Compound	Symmetry	Functional	Result
Al3 Ba2 Cd4 Mg1	P-4m2, no. 115	PBEsol+D3(BJ)	D(E) averaged from about 0.2 eV below to about 0.2 eV above EF 0.607 states/eV per atom
Rh1 Te1 Zn1	F-43m, no. 216	PET-OMAD-S (machine-learned potential)	volume 19.0 Å³ per atom